## BeSn2N2 (space group P-4m2)
r2SCAN+rVV10 results
computed energy band gap: 0.69 eV

## KTl2Fe3O6 (space group P21)
HSE results
computed energy band gap: 3.07 eV

## ZnRh2SnO6 (space group C2/m)
r2SCAN+rVV10 results
computed energy band gap: 0.43 eV

## HfTi2O6 (space group P21/c)
r2SCAN+rVV10 results
computed energy band gap: 2.66 eV

## LiBa2TcO6 (space group Fm-3m)
DD-r2SCANH with spin-orbit coupling results
computed energy band gap: 2.86 eV

## Ba2V3(PF6)F18 (space group P1)
HSE results
computed energy band gap: 4.87 eV

## strontium monosulfide (space group P63/mmc)
r²SCAN results
computed energy band gap: 2.47 eV
observed: SrS (face-centred cubic, Fm-3m): band gap = 4.3 eV

## Fe2Co2B (space group Cmcm)
r²SCAN results
computed energy band gap: 0.00 eV

## K4MnGa3O8(OH)4 (space group P-4)
r²SCAN results
computed energy band gap: 0.85 eV

## P2O2Te (space group Pna21)
r2SCAN+rVV10 results
computed energy band gap: 1.40 eV

## Pb2TiReO6 (space group C2/m)
HSE results
computed energy band gap: 1.02 eV

## NaLi2Ti3H3F18 (space group P1)
r2SCAN0 results
computed energy band gap: 7.99 eV

## wurtzstannite copper cadmium germanium sulfide
HSE results
computed energy band gap: 1.68 eV
observed: band gap = 2.05 eV (orthorhombic)

## SrLa (space group P2/c)
r²SCAN results
computed energy band gap: 0.00 eV

## Li3IrH6 (space group P-31m)
HSEsol results
computed energy band gap: 4.62 eV

## molybdenum(IV) oxide (space group Fm-3m)
r2SCAN+U results
computed energy band gap: 2.91 eV

## silicon monoselenide (space group P21/c)
r2SCAN+rVV10 results
computed energy band gap: 0.54 eV

## Ba2CuSe3 (space group P21/c)
HSE results
computed energy band gap: 1.50 eV

## CsRbPa2Te6 (space group Fm-3m)
r2SCAN+rVV10 results
computed energy band gap: 0.55 eV

## Co2Ni3 (space group I4/mmm)
r²SCAN results
computed energy band gap: 0.00 eV

## Zr2P3NO13 (space group Cc)
r²SCAN results
computed energy band gap: 1.77 eV

## BaLaNiRuO6 (space group R3)
HSE results
computed energy band gap: 2.70 eV

## AlSnTaO6 (space group P321)
r2SCAN+rVV10 results
computed energy band gap: 3.76 eV

## Pb5SnO8 (space group P2/m)
HSE results
computed energy band gap: 1.70 eV